First-principles data

compound; case; functional; remark; result
a free-standing (001) film of 6 cation layers cut from tetragonal (P42/nmc) ZrO2; indexed on a 3.6 × 3.6 × 5.2 Å cell, with 1 HF taken up on each face per 26 Å² cell; one-shot HSE06 on r²SCAN+rVV10 orbitals and geometries; "not checked against measurements; the film left that phase as it relaxed, and what it became depends on the search"; "slab energy in excess of the bulk crystal and free HF at 0 K, divided by the total area of both surfaces -0.065 J m⁻²; energy measured from the monoclinic (P21/c) bulk and a reservoir of free HF at 0 K 79.1 meV per cation; ΔE_ads per HF vs. the bare slab (exothermic if negative) -2.152 eV"
Pca2_1 HfO₂ (101) slab in vacuum (8 cation layers); polar axis along c, 1 NH₃ adsorbed on each surface per 36 Å² cell; r²SCAN+rVV10; "not checked against measurements; includes the effect of the field from its faces' net charge; it may have no barrier to the lower form; only metastable"; "slab energy in excess of the bulk crystal and free NH₃ at 0 K, divided by the total area of both surfaces 1.536 J m⁻²; energy measured from the monoclinic (P21/c) bulk and a reservoir of free NH₃ at 0 K 480.9 meV per cation; ΔE_ads per NH₃ vs. the bare slab (exothermic if negative) -1.894 eV; E − E_min (E_min: lowest energy found for this film) 12 meV per cation"
Pca2_1 Hf₀.₅Zr₀.₅O₂ (101) slab in vacuum (8 cation layers); polar direction c, Hf/Zr/Hf/Zr plane sequence, per 37 Å² cell the positive face gains 2 F⁻ and the negative face has as many O replaced with F; r²SCAN on r²SCAN+rVV10 geometries; "not checked against measurements; includes the effect of the field from its faces' net charge; it may have no barrier to the lower form; only metastable"; "slab excess energy over the bulk crystal and isolated HF and H₂O at 0 K, divided by the combined area of both faces 0.717 J m⁻²; formation energy relative to bulk monoclinic P21/c and gas-phase HF and H₂O at 0 K 260.6 meV per cation; ΔE_rxn per surface charge pair for bare slab + HF → modified slab + H₂O -2.834 eV"